Relaxed structures from a DFT study of OH adsorbed on Ir(211) precovered with 9.1 CO per nm²

They can include metastable forms and reference structures, such as a clean host or a free molecule. Learned potentials proposed many of the starting structures, and made any amorphous part.

A slab (C10HIr72O11), relaxed in rev-vdW-DF2 with the first 36 atoms held:
94
Lattice="10.5678 0 0 -2.1136 10.3543 0 0 0 25" pbc="T T F"
Ir 9.511 0.863 6
Ir 7.397 2.589 6
Ir 5.284 4.314 6
Ir 3.17 6.04 6
Ir 1.057 7.766 6
Ir -1.057 9.492 6
Ir 3.523 0 6.788
Ir 1.409 1.726 6.788
Ir -0.705 3.451 6.788
Ir 7.75 5.177 6.788
Ir 5.636 6.903 6.788
Ir 3.523 8.629 6.788
Ir 5.988 0.863 7.575
Ir 3.875 2.589 7.575
Ir 1.761 4.314 7.575
Ir -0.352 6.04 7.575
Ir 8.102 7.766 7.575
Ir 5.988 9.492 7.575
Ir 0 0 8.363
Ir 8.454 1.726 8.363
Ir 6.341 3.451 8.363
Ir 4.227 5.177 8.363
Ir 2.114 6.903 8.363
Ir 0 8.629 8.363
Ir 2.466 0.863 9.151
Ir 0.352 2.589 9.151
Ir 8.806 4.314 9.151
Ir 6.693 6.04 9.151
Ir 4.579 7.766 9.151
Ir 2.466 9.492 9.151
Ir 7.045 0 9.938
Ir 4.932 1.726 9.938
Ir 2.818 3.451 9.938
Ir 0.705 5.177 9.938
Ir -1.409 6.903 9.938
Ir 7.045 8.629 9.938
Ir 9.5 0.852 10.7
Ir 7.387 2.582 10.708
Ir 5.283 4.309 10.707
Ir 3.162 6.029 10.71
Ir 1.052 7.763 10.71
Ir -1.058 9.481 10.705
Ir 1.4 1.711 11.479
Ir 9.857 3.447 11.476
Ir 7.748 5.161 11.508
Ir 5.625 6.888 11.507
Ir 3.515 8.62 11.502
Ir 1.394 10.347 11.516
Ir 5.981 0.852 12.293
Ir 3.879 2.574 12.3
Ir 1.764 4.316 12.292
Ir -0.358 6.036 12.291
Ir 8.09 7.758 12.303
Ir 5.99 9.475 12.313
Ir 4.225 5.165 13.045
Ir -0.019 8.623 13.048
Ir 8.471 1.716 13.06
Ir 6.34 3.441 13.054
Ir 2.115 6.902 13.055
Ir 8.425 10.34 13.084
Ir 0.34 2.575 13.753
Ir 2.386 0.84 13.985
Ir 8.804 4.232 13.976
Ir 6.678 5.989 13.961
Ir 4.55 7.73 13.957
Ir 2.414 9.457 13.958
Ir 7.089 0.077 14.59
Ir 4.955 1.757 14.601
Ir 2.826 3.48 14.591
Ir 0.731 5.19 14.591
Ir -1.347 6.946 14.592
Ir 7.059 8.645 14.587
C 1.744 0.609 15.708
C 8.71 3.655 15.734
C 6.377 5.424 15.705
C 4.128 7.232 15.697
C 1.984 9.129 15.731
C 7.615 0.294 16.35
C 5.194 1.823 16.449
C 3.042 3.672 16.433
C 0.791 5.393 16.445
C -1.212 7.434 16.387
O 6.859 8.199 16.475
O 1.324 0.496 16.779
O 8.693 3.309 16.835
O 6.198 5.052 16.781
O 3.86 6.922 16.774
O 1.718 8.963 16.842
H 6.891 8.966 17.079
O 7.992 0.447 17.438
O -1.059 7.767 17.481
O 5.347 1.87 17.594
O 3.183 3.816 17.57
O 0.834 5.519 17.592

A slab (C10HIr72O11), relaxed in rev-vdW-DF2 with the first 36 atoms held:
94
Lattice="10.5678 0 0 -2.1136 10.3543 0 0 0 25" pbc="T T F"
Ir 9.511 0.863 6
Ir 7.397 2.589 6
Ir 5.284 4.314 6
Ir 3.17 6.04 6
Ir 1.057 7.766 6
Ir -1.057 9.492 6
Ir 3.523 0 6.788
Ir 1.409 1.726 6.788
Ir -0.705 3.451 6.788
Ir 7.75 5.177 6.788
Ir 5.636 6.903 6.788
Ir 3.523 8.629 6.788
Ir 5.988 0.863 7.575
Ir 3.875 2.589 7.575
Ir 1.761 4.314 7.575
Ir -0.352 6.04 7.575
Ir 8.102 7.766 7.575
Ir 5.988 9.492 7.575
Ir 0 0 8.363
Ir 8.454 1.726 8.363
Ir 6.341 3.451 8.363
Ir 4.227 5.177 8.363
Ir 2.114 6.903 8.363
Ir 0 8.629 8.363
Ir 2.466 0.863 9.151
Ir 0.352 2.589 9.151
Ir 8.806 4.314 9.151
Ir 6.693 6.04 9.151
Ir 4.579 7.766 9.151
Ir 2.466 9.492 9.151
Ir 7.045 0 9.938
Ir 4.932 1.726 9.938
Ir 2.818 3.451 9.938
Ir 0.705 5.177 9.938
Ir -1.409 6.903 9.938
Ir 7.045 8.629 9.938
Ir 9.507 0.863 10.7
Ir 7.39 2.579 10.709
Ir 5.276 4.304 10.704
Ir 3.163 6.03 10.709
Ir 1.059 7.761 10.7
Ir -1.055 9.493 10.692
Ir 1.396 1.713 11.511
Ir 9.858 3.441 11.507
Ir 7.736 5.161 11.498
Ir 5.623 6.886 11.498
Ir 3.515 8.62 11.506
Ir 1.399 10.339 11.511
Ir 5.998 0.845 12.307
Ir 3.864 2.572 12.313
Ir 1.745 4.32 12.307
Ir -0.365 6.039 12.297
Ir 8.097 7.759 12.252
Ir 5.993 9.48 12.297
Ir 8.453 1.719 13.05
Ir 6.328 3.438 13.041
Ir 4.218 5.162 13.041
Ir -0.009 8.606 13.042
Ir 8.434 10.341 13.043
Ir 2.109 6.9 13.05
Ir 6.648 5.983 13.949
Ir 2.427 0.817 13.975
Ir 0.329 2.562 13.96
Ir 8.772 4.279 13.951
Ir 4.554 7.724 13.951
Ir 2.441 9.459 13.959
Ir -1.418 6.952 14.539
Ir 7.098 8.627 14.539
Ir 7.114 0.039 14.602
Ir 4.974 1.767 14.605
Ir 2.861 3.508 14.605
Ir 0.73 5.253 14.603
C 1.887 0.182 15.614
C 8.353 3.704 15.664
C 6.32 5.571 15.727
C 4.109 7.23 15.682
C 0.151 2.308 15.79
C 2.169 9.182 15.772
O 8.19 7.87 16.162
C 7.751 0.032 16.355
C 5.248 1.86 16.448
C 2.964 3.811 16.442
C 0.603 5.818 16.375
H 8.745 8.555 16.599
O -0.592 10.112 16.633
O 8.098 3.34 16.728
O 6.123 5.322 16.835
O 3.831 6.929 16.76
O 0.088 2.192 16.938
O 2.022 9.06 16.911
O 8.138 0.083 17.446
O 0.569 6.167 17.48
O 5.409 1.933 17.59
O 3.048 4.003 17.579

A slab (C10HIr72O11), relaxed in rev-vdW-DF2 with the first 36 atoms held:
94
Lattice="10.5678 0 0 -2.1136 10.3543 0 0 0 25" pbc="T T F"
Ir 9.511 0.863 6
Ir 7.397 2.589 6
Ir 5.284 4.314 6
Ir 3.17 6.04 6
Ir 1.057 7.766 6
Ir -1.057 9.492 6
Ir 3.523 0 6.788
Ir 1.409 1.726 6.788
Ir -0.705 3.451 6.788
Ir 7.75 5.177 6.788
Ir 5.636 6.903 6.788
Ir 3.523 8.629 6.788
Ir 5.988 0.863 7.575
Ir 3.875 2.589 7.575
Ir 1.761 4.314 7.575
Ir -0.352 6.04 7.575
Ir 8.102 7.766 7.575
Ir 5.988 9.492 7.575
Ir 0 0 8.363
Ir 8.454 1.726 8.363
Ir 6.341 3.451 8.363
Ir 4.227 5.177 8.363
Ir 2.114 6.903 8.363
Ir 0 8.629 8.363
Ir 2.466 0.863 9.151
Ir 0.352 2.589 9.151
Ir 8.806 4.314 9.151
Ir 6.693 6.04 9.151
Ir 4.579 7.766 9.151
Ir 2.466 9.492 9.151
Ir 7.045 0 9.938
Ir 4.932 1.726 9.938
Ir 2.818 3.451 9.938
Ir 0.705 5.177 9.938
Ir -1.409 6.903 9.938
Ir 7.045 8.629 9.938
Ir 9.501 0.85 10.705
Ir 7.389 2.583 10.706
Ir 5.283 4.309 10.709
Ir 3.163 6.03 10.712
Ir 1.054 7.764 10.706
Ir -1.062 9.482 10.706
Ir 1.409 1.716 11.473
Ir 9.859 3.446 11.469
Ir 7.744 5.157 11.514
Ir 5.628 6.895 11.502
Ir 3.512 8.617 11.51
Ir 1.39 10.339 11.518
Ir 5.982 0.852 12.3
Ir 3.876 2.578 12.299
Ir 1.769 4.313 12.283
Ir -0.369 6.042 12.302
Ir 8.099 7.748 12.311
Ir 5.98 9.485 12.296
Ir 6.341 3.431 13.046
Ir 2.101 6.899 13.045
Ir 10.556 0.011 13.063
Ir 8.468 1.722 13.074
Ir 4.235 5.17 13.056
Ir -0.033 8.602 13.071
Ir 0.345 2.575 13.747
Ir 2.386 0.841 13.977
Ir 8.815 4.242 13.981
Ir 6.677 5.987 13.957
Ir 4.543 7.724 13.961
Ir 2.413 9.457 13.964
Ir 7.062 0.026 14.596
Ir 4.963 1.774 14.6
Ir 2.813 3.473 14.594
Ir 0.762 5.207 14.582
Ir -1.392 6.927 14.588
Ir 7.083 8.687 14.59
C 1.806 0.638 15.724
C 8.707 3.591 15.718
C 6.368 5.44 15.706
C 4.174 7.272 15.718
C 1.945 9.115 15.723
C 5.213 2.06 16.423
C 0.909 5.685 16.38
C 7.459 8.863 16.393
C 7.187 0.044 16.458
C 2.824 3.584 16.457
O 9.019 6.529 16.487
O 1.448 0.556 16.819
O 8.661 3.165 16.789
O 6.187 5.097 16.791
O 3.956 7.015 16.822
O 1.649 8.933 16.825
H 9.014 7.308 17.077
O 5.393 2.267 17.545
O 1.074 5.999 17.478
O 7.734 8.976 17.516
O 7.252 0.037 17.611
O 2.82 3.643 17.61

A slab (C10HIr72O11), relaxed in rev-vdW-DF2 with the first 36 atoms held:
94
Lattice="10.5678 0 0 -2.1136 10.3543 0 0 0 25" pbc="T T F"
Ir 9.511 0.863 6
Ir 7.397 2.589 6
Ir 5.284 4.314 6
Ir 3.17 6.04 6
Ir 1.057 7.766 6
Ir -1.057 9.492 6
Ir 3.523 0 6.788
Ir 1.409 1.726 6.788
Ir -0.705 3.451 6.788
Ir 7.75 5.177 6.788
Ir 5.636 6.903 6.788
Ir 3.523 8.629 6.788
Ir 5.988 0.863 7.575
Ir 3.875 2.589 7.575
Ir 1.761 4.314 7.575
Ir -0.352 6.04 7.575
Ir 8.102 7.766 7.575
Ir 5.988 9.492 7.575
Ir 0 0 8.363
Ir 8.454 1.726 8.363
Ir 6.341 3.451 8.363
Ir 4.227 5.177 8.363
Ir 2.114 6.903 8.363
Ir 0 8.629 8.363
Ir 2.466 0.863 9.151
Ir 0.352 2.589 9.151
Ir 8.806 4.314 9.151
Ir 6.693 6.04 9.151
Ir 4.579 7.766 9.151
Ir 2.466 9.492 9.151
Ir 7.045 0 9.938
Ir 4.932 1.726 9.938
Ir 2.818 3.451 9.938
Ir 0.705 5.177 9.938
Ir -1.409 6.903 9.938
Ir 7.045 8.629 9.938
Ir 9.498 0.849 10.72
Ir 7.385 2.571 10.726
Ir 5.285 4.311 10.702
Ir 3.163 6.02 10.708
Ir 1.046 7.758 10.7
Ir -1.065 9.484 10.699
Ir 1.411 1.706 11.487
Ir 9.854 3.444 11.484
Ir 7.744 5.161 11.52
Ir 5.62 6.891 11.506
Ir 3.52 8.624 11.474
Ir 1.4 10.346 11.484
Ir 5.989 0.864 12.301
Ir 3.87 2.579 12.298
Ir 1.764 4.317 12.286
Ir -0.359 6.059 12.291
Ir 8.077 7.761 12.297
Ir 5.976 9.485 12.308
Ir 6.333 3.438 13.05
Ir 4.22 5.151 13.042
Ir 10.554 0.002 13.057
Ir 8.494 1.777 13.083
Ir 2.096 6.92 13.051
Ir -0.006 8.626 13.063
Ir 0.382 2.586 13.77
Ir 2.439 9.46 13.76
Ir 2.407 0.793 13.988
Ir 8.827 4.306 13.98
Ir 6.65 5.98 13.963
Ir 4.493 7.694 13.966
Ir 4.941 1.744 14.593
Ir 2.795 3.434 14.605
Ir 0.762 5.225 14.581
Ir -1.392 6.964 14.596
Ir 7.067 8.669 14.589
Ir 4.764 10.19 14.805
O 8.227 1.391 15.129
H 7.667 2.129 15.452
C 3.958 7.131 15.646
C 2.133 0.276 15.742
C 6.349 5.553 15.739
C 8.846 3.975 15.806
C 7.221 9.323 16.326
C 5.29 2.14 16.376
C 0.931 5.572 16.406
C -1.407 7.207 16.446
C 2.737 3.37 16.467
C 4.316 9.861 16.562
O 3.645 6.808 16.708
O -0.128 10.319 16.844
O 6.194 5.3 16.856
O 8.871 3.805 16.951
O 7.365 9.793 17.374
O 5.588 2.406 17.464
O 1.05 5.786 17.534
O 2.683 3.299 17.619
O -1.416 7.347 17.593
O 4.029 9.658 17.662

A slab (C10HIr72O11), relaxed in rev-vdW-DF2 with the first 36 atoms held:
94
Lattice="10.5678 0 0 -2.1136 10.3543 0 0 0 25" pbc="T T F"
Ir 9.511 0.863 6
Ir 7.397 2.589 6
Ir 5.284 4.314 6
Ir 3.17 6.04 6
Ir 1.057 7.766 6
Ir -1.057 9.492 6
Ir 3.523 0 6.788
Ir 1.409 1.726 6.788
Ir -0.705 3.451 6.788
Ir 7.75 5.177 6.788
Ir 5.636 6.903 6.788
Ir 3.523 8.629 6.788
Ir 5.988 0.863 7.575
Ir 3.875 2.589 7.575
Ir 1.761 4.314 7.575
Ir -0.352 6.04 7.575
Ir 8.102 7.766 7.575
Ir 5.988 9.492 7.575
Ir 0 0 8.363
Ir 8.454 1.726 8.363
Ir 6.341 3.451 8.363
Ir 4.227 5.177 8.363
Ir 2.114 6.903 8.363
Ir 0 8.629 8.363
Ir 2.466 0.863 9.151
Ir 0.352 2.589 9.151
Ir 8.806 4.314 9.151
Ir 6.693 6.04 9.151
Ir 4.579 7.766 9.151
Ir 2.466 9.492 9.151
Ir 7.045 0 9.938
Ir 4.932 1.726 9.938
Ir 2.818 3.451 9.938
Ir 0.705 5.177 9.938
Ir -1.409 6.903 9.938
Ir 7.045 8.629 9.938
Ir 9.499 0.853 10.705
Ir 7.392 2.588 10.71
Ir 5.28 4.303 10.708
Ir 3.16 6.029 10.704
Ir 1.049 7.759 10.709
Ir -1.055 9.483 10.701
Ir 1.393 1.705 11.514
Ir 9.855 3.439 11.506
Ir 7.74 5.17 11.511
Ir 5.631 6.89 11.468
Ir 3.512 8.625 11.474
Ir 1.402 10.34 11.511
Ir 5.973 0.866 12.296
Ir 3.869 2.578 12.3
Ir 1.758 4.309 12.302
Ir -0.36 6.024 12.292
Ir 8.096 7.758 12.304
Ir 5.992 9.501 12.286
Ir 6.324 3.454 13.049
Ir 8.447 10.339 13.029
Ir 8.441 1.722 13.054
Ir 4.212 5.189 13.067
Ir 2.13 6.89 13.06
Ir -0.005 8.607 13.056
Ir 4.603 7.778 13.755
Ir 2.443 0.803 13.963
Ir 0.317 2.551 13.968
Ir 8.754 4.273 13.963
Ir 6.619 6.034 13.988
Ir 2.446 9.403 13.978
Ir 4.979 1.772 14.602
Ir 2.837 3.466 14.597
Ir 0.737 5.227 14.593
Ir -1.399 6.912 14.593
Ir 7.044 8.67 14.576
Ir 4.927 10.337 14.601
C 2.184 0.293 15.728
C -0.088 2.086 15.703
C 8.33 3.954 15.737
C 5.962 5.75 15.7
C 2.302 8.765 15.71
O 7.67 9.253 16.303
C 5.332 2.066 16.406
C 0.93 5.518 16.426
C 2.881 3.47 16.462
C 9.096 7.066 16.453
C 4.987 10.187 16.454
H 7.348 10.129 16.588
O -0.342 1.796 16.796
O 5.539 5.606 16.764
O 2.259 8.377 16.797
O -0.058 10.348 16.835
O 8.078 3.803 16.853
O 5.579 2.288 17.514
O 2.885 3.445 17.617
O 1.068 5.717 17.555
O 9.042 7.132 17.603
O 5.028 10.07 17.604

A slab (C10Ir72O10), relaxed in rev-vdW-DF2 with the first 36 atoms held:
92
Lattice="10.5678 0 0 -2.1136 10.3543 0 0 0 25" pbc="T T F"
Ir 9.511 0.863 6
Ir 7.397 2.589 6
Ir 5.284 4.314 6
Ir 3.17 6.04 6
Ir 1.057 7.766 6
Ir -1.057 9.492 6
Ir 3.523 0 6.788
Ir 1.409 1.726 6.788
Ir -0.705 3.451 6.788
Ir 7.75 5.177 6.788
Ir 5.636 6.903 6.788
Ir 3.523 8.629 6.788
Ir 5.988 0.863 7.575
Ir 3.875 2.589 7.575
Ir 1.761 4.314 7.575
Ir -0.352 6.04 7.575
Ir 8.102 7.766 7.575
Ir 5.988 9.492 7.575
Ir 0 0 8.363
Ir 8.454 1.726 8.363
Ir 6.341 3.451 8.363
Ir 4.227 5.177 8.363
Ir 2.114 6.903 8.363
Ir 0 8.629 8.363
Ir 2.466 0.863 9.151
Ir 0.352 2.589 9.151
Ir 8.806 4.314 9.151
Ir 6.693 6.04 9.151
Ir 4.579 7.766 9.151
Ir 2.466 9.492 9.151
Ir 7.045 0 9.938
Ir 4.932 1.726 9.938
Ir 2.818 3.451 9.938
Ir 0.705 5.177 9.938
Ir -1.409 6.903 9.938
Ir 7.045 8.629 9.938
Ir 9.506 0.858 10.703
Ir 7.392 2.586 10.713
Ir 5.279 4.299 10.71
Ir 3.157 6.025 10.706
Ir 1.047 7.758 10.713
Ir -1.053 9.491 10.701
Ir 1.397 1.711 11.513
Ir 9.855 3.441 11.511
Ir 7.732 5.17 11.519
Ir 5.627 6.885 11.466
Ir 3.508 8.624 11.471
Ir 1.404 10.341 11.515
Ir 5.983 0.854 12.308
Ir 3.869 2.575 12.309
Ir 1.752 4.31 12.312
Ir -0.372 6.033 12.308
Ir 8.106 7.763 12.256
Ir 5.992 9.5 12.251
Ir 8.446 1.718 13.048
Ir 6.321 3.443 13.055
Ir 4.214 5.186 13.063
Ir 2.128 6.89 13.073
Ir -0.006 8.611 13.053
Ir 8.449 10.337 13.057
Ir 4.586 7.76 13.744
Ir 2.446 0.808 13.964
Ir 0.322 2.553 13.963
Ir 8.753 4.281 13.969
Ir 6.612 6.019 13.993
Ir 2.465 9.411 13.98
Ir 7.014 8.617 14.492
Ir 4.972 1.751 14.607
Ir 2.853 3.487 14.601
Ir 0.72 5.22 14.601
Ir -1.418 6.963 14.6
Ir 4.984 10.342 14.595
C 2.211 0.305 15.733
C -0.043 2.091 15.721
C 8.294 3.909 15.725
C 6.004 5.79 15.728
C 2.368 8.767 15.717
C 5.306 1.809 16.441
C 0.687 5.54 16.44
C 8.936 7.503 16.373
C 5.538 10.209 16.374
C 3.004 3.688 16.451
O 2.1 0.006 16.842
O -0.25 1.825 16.825
O 8.007 3.708 16.825
O 5.614 5.667 16.808
O 2.348 8.367 16.799
O 8.835 7.817 17.483
O 5.851 10.161 17.488
O 5.504 1.869 17.578
O 3.105 3.822 17.594
O 0.688 5.726 17.58
